Formula, Symmetry, System, Method, Remark, Result
Ni₃Th₃Pr₄, P6₃mc, interstitial N atom, r²SCAN, 4f moments left out, net cell magnetic moment change ΔM for one added N atom 0.00 μB
Ru₃Ta₂Te, I4/mmm, -, r²SCAN, -, net magnetization 0.00 μB per atom
PbTlZr₁₆C₈Te₆, Amm2, -, PBEsol, -, formation enthalpy -0.92 eV/atom
N₈O₁₆ClF₄₈P₇, Cmmm, -, HSE06+D3, -, net magnetization 0.00 μB per atom
CuMgBa, P4/nmm, -, r²SCAN, -, atomic volume 30.3 Å^3/atom
Ga(OH)2F, P21/c, -, HSE06, -, net magnetization 0.00 μB per atom
Ag₁₅HgMoO₁₆AsS₂Te₄, P1, -, r²SCAN, -, net magnetization 0.00 μB per atom
Mg2TaN3, C2/m, (10-1) surface, r²SCAN, -, r2SCAN molecular adsorption energy of H₂ -0.06 eV